| compound | symmetry | case | functional | remark | result | expt. |
|---|---|---|---|---|---|---|
| CdZnS2 | P-4m2 | As on the S site (AsS) | r²SCAN, against HSE06's band edges | - | acceptor transition level relative to the valence band maximum 1.27 eV; trap depth of the deepest defect level, relative to the nearest band edge 1.27 eV | - |
| L12 zirconium trialuminide | Pm-3m | (221) facet | r2SCAN | - | E_vac − EF 4.13 eV | ZrAl3 (phase not stated): work function 3.31 eV (1400 K, approximate) |
| LiTi3Te6 | P-31m | - | r²SCAN+rVV10 | the magnetic order is undecided | magnetization M 0.10 μB/atom | - |
| Sr3Rh8B6 | Fmmm | (001) surface | RPA, on RPBE's structures | - | E_ads(H) from the RPA -0.79 eV | - |
| BaCuS3 | P21 | neutral Cu monovacancy (VCu) | r2SCAN | - | net moment change per monovacancy (ΔM_vac) 0.00 μ_B | - |
| HgZn4Se4S | Imm2 | - | r2SCAN | - | ρ_calc 5.78 g/cm3; formation energy ΔEcp relative to the most competing phases 23 meV per atom; E_coh per atom 2.68 eV atom⁻¹ | - |
| CeMn2Ge4O12 | P4/nbm | interstitial Co (Co_i) | r²SCAN+U | may include the filling of a band | Co binding energy (one added atom) -0.33 eV | - |
| Nb6RuZn | P4/mmm | (312) facet | r2SCAN | - | E_vac − EF 3.80 eV | - |